First-principles data

Calculations on N on O's site next to a vacancy of Ga in beta-Ga2O3 (C2/m) (charge +3, spin 1/2, on the Ga site with 4 O at a mean 1.84 Å and the O site with 3 Ga at a mean 1.91 Å, about Cs symmetry, nucleus: Ga with 4 O at 1.83 to 1.86 Å, 5.49 Å from the atom with the most spin) with PBEsol on HSE06 geometries (remark: the isotropic part lacks core polarization) yield a ⁶⁹Ga isotropic hyperfine coupling of 21.8 MHz and a Ga-69 dipolar hyperfine constant A_dip (A∥ = A_iso + 2A_dip) of 0.66 MHz.
With DD-PBE0 on HSE06 geometries, we obtain for a pair made of a gallium vacancy and the hydrogen interstitial in IGZO (P2/m, no. 10) (Ga and Zn ordered in rows, charge -1, spin 1/2, about C1 symmetry, nucleus: Ga with 5 O at 1.86 to 2.18 Å, 1.89 Å from the atom with the most spin) (remark: this charge is never the stable one; the isotropic part lacks core polarization) a ⁶⁹Ga isotropic hyperfine coupling of -89.7 MHz and a Ga-69 dipolar hyperfine constant A_dip (A∥ = A_iso + 2A_dip) of -0.88 MHz.
Calculations on an antimony atom occupying a nitrogen lattice site in gallium nitride (charge +2, spin 1, about C1 symmetry, nucleus: Ga with 3 N at 1.89 to 1.90 Å and 1 Sb at 2.51 Å, 2.51 Å from the atom with the most spin) with PBEsol on HSE06 geometries (remark: the ground state is unsure; the isotropic part lacks core polarization) yield a ⁶⁹Ga isotropic hyperfine coupling of -26.3 MHz and a Ga-69 dipolar hyperfine constant A_dip (A∥ = A_iso + 2A_dip) of 16.7 MHz.